Q: What does PET-MAD, harmonic, on a structure that the potential relaxed and DFT didn't give for the lanthanum scandium hafnium oxide LaScHfO₅ in Fdd2?
A: The frequency of the softest zone-centre optic mode with a machine-learning interatomic potential (negative when imaginary) is 69 1/cm, the ω_max(Γ) (MLIP, no LO-TO splitting) is 739 1/cm, the minimum phonon frequency over cell-doubling q-points with a machine-learned interatomic potential (negative values denote imaginary frequencies) is 46 1/cm, the largest imaginary phonon frequency from a machine-learning potential (given as negative, 0 if none) is 0 1/cm, the phonon ω_max (MLIP) is 741 1/cm and the mean phonon frequency ⟨ω⟩ (MLIP) is 328 1/cm.

Task: estimate the hybrid DFT (HSE06) result for the mercury palladium telluride HgPd₃Te₄ in P3̄m1.
Answer: theoretical energy gap 0.00 eV

Task: estimate the r2SCAN+rVV10 result for intermetallic KBa₃PbBi in Pmc2₁.
Answer: shear modulus 7.2 GPa and modulus of elasticity 18.5 GPa

Task: estimate the DFT (r2SCAN) result for Ba2AsN3 in Cmcm.
Answer: ΔEf -0.56 eV/atom

Q: What does hybrid DFT (HSE06) give for the indium tungsten oxide In₂WO₃ in P1̄?
A: The theoretical energy gap is 0.00 eV.

Task: estimate the r2SCAN+rVV10 result for Na₂Si₂O₅·10H₂O in C2.
Answer: theoretical density 1.93 g/cm³, E_hull (compound itself excluded from the hull) 30 meV/atom and energy of cohesion 4.03 eV/atom

Task: estimate the DFT (r2SCAN) result for Ca4SnO5 in P21/c.
Answer: theoretical density 3.84 g/cm³, E_hull (compound itself excluded from the hull) 61 meV/atom and energy of cohesion 5.41 eV/atom

Task: estimate the PET-MAD, harmonic, on a structure that the potential relaxed and DFT didn't result for the lanthanum magnesium germanide La₂Mg₃Ge₃ in Pnma.
Answer: frequency of the softest zone-centre optic mode with a machine-learning interatomic potential (negative when imaginary) 36 1/cm, ω_max(Γ) (MLIP, no LO-TO splitting) 309 1/cm, minimum phonon frequency over cell-doubling q-points with a machine-learned interatomic potential (negative values denote imaginary frequencies) 20 1/cm, largest imaginary phonon frequency from a machine-learning potential (given as negative, 0 if none) 0 1/cm, phonon ω_max (MLIP) 310 1/cm and mean phonon frequency ⟨ω⟩ (MLIP) 156 1/cm

Q: What does DFT (r2SCAN) give for the platinum iridium oxide Pt₂IrO₆ in P2/m?
A: The theoretical density is 11.72 g/cm³, the E_hull (compound itself excluded from the hull) is 3 meV/atom, the energy of cohesion is 4.68 eV/atom and the density of states at the Fermi level is 0.19 per eV per atom.

Q: What does DFT (r2SCAN) give for CuAuCdO in P4mm?
A: The theoretical density is 10.08 g/cm³, the E_hull (compound itself excluded from the hull) is 251 meV/atom, the energy of cohesion is 3.21 eV/atom and the density of states at the Fermi level is 0.19 per eV per atom.

Q: What does DFT (r2SCAN) give for the barium nickel zinc phosphide Ba₂NiZn₂P₃ in P6₃/mmc (remark: the magnetic order is undecided)?
A: The max. atomic moment is 0.22 μB, the saturation magnetization is 0.02 T, the magnitude of the spin polarization at the Fermi level is 63 % and the energy gain of the FM state over the most stable alternative spin configuration is 0.0 meV per magnetic atom.

Q: What does DFT (r2SCAN) give for Zr₆MnRu₃Zn₂O₂ in R3̄m?
A: The shear modulus is 83 GPa and the modulus of elasticity is 214 GPa.